Task: estimate the revPBE result for Ta5Sb2As2 in C2/m (remark: doubtful: it includes the strain energy of another functional's geometry).
Answer: energy of mixing from Ta5As4 and Ta5Sb4 in the I4/m structure -14.26 meV/atom

Q: What does revPBE give for Ta$_5$Sb$_3$As in Cm (remark: doubtful: it includes the strain energy of another functional's geometry)?
A: The energy of mixing from Ta5As4 and Ta5Sb4 in the I4/m structure is 4.557 meV/atom.